formula  case  functional  remark  calculated band-centre energy of the second-lowest minority-spin gap-state band, referenced to the VBM [eV]  calculated onset of the second-lowest minority-spin impurity band within the bandgap above E_VBM [eV]  calculated upper edge of the second-lowest minority-channel impurity band within the gap, above the valence-band edge [eV]  filling of the second-lowest spin-minority impurity band within the gap [%]  Si weight of the second-lowest minority-spin in-gap impurity band [%]  proportion of the second-lowest in-gap impurity band localised on the neighbours of Si (minority spin) [%]
cubic BN (F-43m) with Si on 6.25% of the N sites (5.3×10²¹ cm⁻³)  periodic array of neutral dopants, at the undoped r2SCAN lattice, site symmetry -43m, no spin-orbit coupling  TASK on r²SCAN geometries  not checked against measurements; another form is close in energy, and other methods may prefer it; its carriers are neither clearly free nor bound; the valence band edge is ill-defined  2.01  1.54  2.47  52  27  31